Task: estimate the r²SCAN+rVV10 result for wurtzite AlN with Zn on 8.33% of the cation sites and Ti on 8.33% of the cation sites ((0001) film at -2% biaxial strain, one quasi-random Al40Zn4Ti4N48 cell, uniform polarization reversal through the layered hexagonal structure) (remark: not checked against measurements).
Answer: switching barrier 511.2 meV per formula unit, energy of the reversed state relative to the start, with the dopants left in place 4.4 meV per formula unit and spontaneous polarization (half the charge switched along c) 140.8 μC/cm²

Task: estimate the RPBE//rev-vdW-DF2 result for Ir(CH2CHCH2)3* on CH2CHCH2-precovered Ir(111), 1.9 CH2CHCH2 nm⁻² (slab cell with a surface area of 1.61 nm²) (remark: the same calculation in rev-vdW-DF2 missed its lab check on clean surfaces).
Answer: adsorption energy (negative if bound) 1.31 eV

Task: estimate the HSE06 ΔSCF on r²SCAN+rVV10 geometries result for a surface O atom (bonded to 2 H and Hf; donating an H bond to Cl; 0.2 Å above the adsorbate-free surface's top heavy atom; one of 2 alike) beside reacted SiCl4 (split into Cl3Si (on Hf and O) and Cl (with no bond to the surface)) on hydroxylated monoclinic HfO2(-111), with 2.3 terminal OH, 2.3 bridging OH and 2.3 H2O per nm² (coverage 0.76 per nm²) (remark: its lab check passed, but had no case like this; other products may be lower).
Answer: core-level O 1s binding energy (from the vacuum level of the adsorbate-free surface, calibrated to one measured line) 537.88 eV and core-level O 1s binding-energy shift (relative to the substrate's own line) 3.15 eV

Q: What does PBE0-D3(BJ)//ωB97X-D3(BJ) give for the gas-phase dissociative ionization e⁻ + Co(CO)(NO)(PMe3) → Co(CO)(NO) + PMe3⁺ + 2 e⁻ (remark: not checked against measurements)?
A: The thermochemical threshold energy at 0 K is 9.25 eV.